Calculated properties

Task: estimate the r2SCAN+U result for NiCoO2 (Pnnm).
Answer: computed VBM–CBM gap 2.82 eV

Q: What does DFT-HSE06 give for Ba2HF3 (Pn-3m)?
A: The computed VBM–CBM gap is 4.41 eV.